short-circuited Rh(111)/wurtzite Al0.86Sc0.14N(0001)/Rh(111) capacitor, 8 cation layers thick, ordered alloy with minority cations in zigzag chains, fcc Rh strained to match the film, abrupt interfaces, single domain | TASK on r²SCAN+rVV10 geometries (remark: not checked against measurements) | normal component of the electric field within the film (negative if directed against the polarisation) 0.5 MV/cm
short-circuited Mo(110)/Pca2_1-Hf0.5Zr0.5O2(001)/Mo(110) heterostructure, 8 cation monolayers, chemically ordered alloy, epitaxially strained bcc Mo, ideal abrupt monodomain, nonpolar reference cubic fluorite, Al substituted for the electrode metal in the plane next to the film at the top interface, P pointing into the top interface | TASK on r²SCAN+rVV10 geometries (remark: not checked against measurements) | normal component of the electric field within the film (negative if directed against the polarisation) -5.9 MV/cm
a shorted capacitor of wurtzite ZnO (0001) between Ti-ended TiN(111) electrodes, 8 cation planes thick, rock-salt TiN strained to fit the film, single domain | PBEsol on r²SCAN+rVV10 geometries (remark: not checked against measurements; an interface reacted; sensitive to the k-mesh; carriers spilled into the film in r2SCAN+rVV10, so barriers and fields reflect a pinned band edge, not the interface) | normal component of the electric field within the film (negative if directed against the polarisation) 2.4 MV/cm
a shorted capacitor of polar (Pca21) Hf0.5Zr0.5O2 (111) between Ru(0001) electrodes, 6 cation planes thick, ordered alloy, hcp Ru strained to fit the film, abrupt single-domain model, polarization counted from cubic fluorite, with Zn in place of all the outermost cations and 1 O removed for each outermost cation at its top interface, polarized toward the top interface | LDA on r²SCAN+rVV10 geometries (remark: not checked against measurements) | normal component of the electric field within the film (negative if directed against the polarisation) 4.9 MV/cm
a shorted capacitor of wurtzite Al0.67Sc0.33N (0001) between W(110) electrodes, 8 cation planes thick, ordered alloy with zigzag chains of the rarer cation, bcc W strained to fit the film, abrupt single-domain model, with 1 N added for each outermost cation at its top interface, polarized toward the top interface | TASK on r²SCAN+rVV10 geometries (remark: not checked against measurements) | normal component of the electric field within the film (negative if directed against the polarisation) 5.8 MV/cm
short-circuited Rh(111)/Pca2_1-Hf0.5Zr0.5O2(001)/Rh(111) heterostructure, t_FE = 8 cation layers, ordered alloy, Rh (FCC) strained to match the FE, single domain, abrupt metal/FE interfaces, P = 0 for cubic fluorite | PBEsol on r²SCAN+rVV10 geometries (remark: not checked against measurements; the electrode is strained by up to 5.4%) | normal component of the electric field within the film (negative if directed against the polarisation) 3.1 MV/cm
short-circuited W(111)/wurtzite Al0.86B0.14N(0001)/W(111) capacitor, thickness 8 cation layers, zigzag-chain ordering of the minority cation, bcc-W strained to the film's in-plane lattice, single domain, abrupt interfaces | LDA on r²SCAN+rVV10 geometries (remark: not checked against measurements) | normal component of the electric field within the film (negative if directed against the polarisation) -3.7 MV/cm
(001)-oriented polar orthorhombic Hf0.5Zr0.5O2 film (space group Pca2_1) between two short-circuited RuAl(110) electrodes, d = 8 cation planes, ordered, CsCl-type RuAl strained to the film, ideal abrupt interfaces, one domain, P counted from cubic fluorite, top-interface coverage of 1/2 added O per outermost cation, polarized toward the top interface | r²SCAN+rVV10 (remark: not checked against measurements) | normal component of the electric field within the film (negative if directed against the polarisation) 0.2 MV/cm
a shorted capacitor of polar (Pca21) Hf0.5Zr0.5O2 (001) between Ti-ended TiN(111) electrodes, 8 cation planes thick, ordered alloy, rock-salt TiN strained to fit the film, abrupt single-domain model, polarization counted from cubic fluorite, with 1/6 O added for each outermost cation at its top interface, polarized away from the top interface | r²SCAN+rVV10 (remark: not checked against measurements; the film became distorted at an interface) | normal component of the electric field within the film (negative if directed against the polarisation) -2.8 MV/cm
short-circuited Mo(110)/Pca2_1-ZrO2(001)/Mo(110) heterostructure, 8 cation planes thick, bcc Mo strained to fit the film, abrupt single-domain model, polarization counted from cubic fluorite, with 1/2 O added for each outermost cation at its top interface, polarized toward the top interface | r²SCAN+rVV10 (remark: not checked against measurements) | normal component of the electric field within the film (negative if directed against the polarisation) -0.2 MV/cm
a shorted capacitor of polar (Pca21) ZrO2 (001) between Si-ended NiSi2(001) electrodes, 8 cation planes thick, fluorite-type NiSi2 strained to fit the film, abrupt single-domain model, polarization counted from cubic fluorite | PBEsol on r²SCAN+rVV10 geometries (remark: not checked against measurements; the electrode is strained by up to 5.8%; an electrode reconstructed) | normal component of the electric field within the film (negative if directed against the polarisation) 0.1 MV/cm
short-circuited W(110)/Pca2_1-ZrO2(001)/W(110) heterostructure, 8 cation planes thick, bcc W strained to fit the film, abrupt single-domain model, polarization counted from cubic fluorite, with 1/2 F added for each outermost cation at its top interface, polarized toward the top interface | r²SCAN+rVV10 (remark: not checked against measurements) | normal component of the electric field within the film (negative if directed against the polarisation) 0.9 MV/cm
(001)-oriented polar orthorhombic HfO2 (space group Pca2_1) between short-circuited zirconium-terminated ZrB2(0001) electrodes, monodomain ferroelectric 8 cation layers thick, AlB2-phase ZrB2 strained to be commensurate with it, sharp interfaces, zero of polarization at cubic fluorite | TASK on r²SCAN+rVV10 geometries (remark: not checked against measurements) | normal component of the electric field within the film (negative if directed against the polarisation) -3.9 MV/cm
ferroelectric orthorhombic (Pca2_1) Hf0.5Zr0.5O2(111) sandwiched between short-circuited Ir(111) electrodes, 6 cation planes thick, ordered alloy, fcc Ir strained to fit the film, abrupt single-domain model, polarization counted from cubic fluorite, with 1/2 F added for each outermost cation at its top interface, polarized away from the top interface | RPBE on r²SCAN+rVV10 geometries (remark: not checked against measurements) | normal component of the electric field within the film (negative if directed against the polarisation) -0.1 MV/cm
a shorted capacitor of wurtzite Zn0.67Mg0.33O (0001) between Mo-ended MoN(0001) electrodes, 8 cation planes thick, ordered alloy with zigzag chains of the rarer cation, NiAs-type MoN strained to fit the film, single domain | LDA on r²SCAN+rVV10 geometries (remark: not checked against measurements; an interface reacted; carriers spilled into the film in r2SCAN+rVV10, so barriers and fields reflect a pinned band edge, not the interface) | normal component of the electric field within the film (negative if directed against the polarisation) -2.0 MV/cm
a shorted capacitor of polar (Pca21) Hf0.5Zr0.5O2 (001) between Si-ended MoSi2(001) electrodes, 8 cation planes thick, ordered alloy, tetragonal MoSi2 strained to fit the film, abrupt single-domain model, polarization counted from cubic fluorite | r²SCAN+rVV10 (remark: not checked against measurements) | normal component of the electric field within the film (negative if directed against the polarisation) 5.5 MV/cm
a shorted capacitor of tetragonal (P4mm) PbTiO3 (001) between Au(001) electrodes, 17 cation planes thick, ending in TiO2, fcc Au strained to fit the film, abrupt single-domain model | RPBE on r²SCAN+rVV10 geometries (remark: not checked against measurements; the electrode is strained by up to 5.7%; sensitive to the k-mesh; a band edge is near the Fermi level in r2SCAN+rVV10, so carriers may spill into the film) | normal component of the electric field within the film (negative if directed against the polarisation) -2.6 MV/cm
(001)-oriented polar orthorhombic ZrO2 (space group Pca2_1) between short-circuited titanium-terminated TiN(111) electrodes, 8 cation planes thick, rock-salt TiN strained to fit the film, abrupt single-domain model, polarization counted from cubic fluorite, with 1/2 O removed and 1/2 F added for each outermost cation at its top interface, polarized toward the top interface | TASK on r²SCAN+rVV10 geometries (remark: not checked against measurements) | normal component of the electric field within the film (negative if directed against the polarisation) -1.3 MV/cm
short-circuited V(110)/Pca2_1-HfO2(001)/V(110) heterostructure, t = 8 cation planes, V (bcc) strained to film, abrupt, single-domain, P relative to Fm-3m fluorite | RPBE on r²SCAN+rVV10 geometries (remark: not checked against measurements) | normal component of the electric field within the film (negative if directed against the polarisation) -1.4 MV/cm
(001)-oriented polar orthorhombic HfO2 (space group Pca2_1) between short-circuited titanium-terminated TiN(111) electrodes, 8 cation planes thick, rock-salt TiN strained to fit the film, abrupt single-domain model, polarization counted from cubic fluorite, with 1/2 O added for each outermost cation at its top interface, polarized away from the top interface | r²SCAN+rVV10 (remark: not checked against measurements) | normal component of the electric field within the film (negative if directed against the polarisation) 2.0 MV/cm
(001)-oriented polar orthorhombic Hf0.5Zr0.5O2 (space group Pca2_1) between short-circuited tantalum-terminated TaN(111) electrodes, 8 cation planes thick, ordered alloy, rock-salt TaN strained to fit the film, abrupt single-domain model, polarization counted from cubic fluorite, with 1/2 O removed and 1/2 F added for each outermost cation at its top interface, polarized toward the top interface | TASK on r²SCAN+rVV10 geometries (remark: not checked against measurements; an electrode reconstructed) | normal component of the electric field within the film (negative if directed against the polarisation) 4.7 MV/cm
short-circuited Mo(110)/wurtzite Al0.67Sc0.33N(0001)/Mo(110) capacitor, 8 cation planes thick, ordered alloy with zigzag chains of the rarer cation, bcc Mo strained to fit the film, abrupt single-domain model, with Al in place of the metal of the electrode's first plane at its top interface, polarized away from the top interface | PBEsol on r²SCAN+rVV10 geometries (remark: not checked against measurements; an electrode reconstructed) | normal component of the electric field within the film (negative if directed against the polarisation) 4.0 MV/cm
short-circuited W(110)/Pca2_1-Hf0.5Zr0.5O2(001)/W(110) heterostructure, 8-cation-plane ordered-alloy film, bcc W electrodes strained to the film's in-plane lattice, abrupt monodomain model, P referenced to cubic fluorite, top electrode's interfacial plane replaced by Ru, polarization directed away from the top interface | TASK on r²SCAN+rVV10 geometries (remark: not checked against measurements) | normal component of the electric field within the film (negative if directed against the polarisation) 0.6 MV/cm
short-circuited Pt(111)/wurtzite AlN(0001)/Pt(111) capacitor, 8 cation planes thick, fcc Pt strained to fit the film, abrupt single-domain model, with 1 N added for each outermost cation at its top interface, polarized toward the top interface | LDA on r²SCAN+rVV10 geometries (remark: not checked against measurements; an electrode reconstructed) | normal component of the electric field within the film (negative if directed against the polarisation) -6.1 MV/cm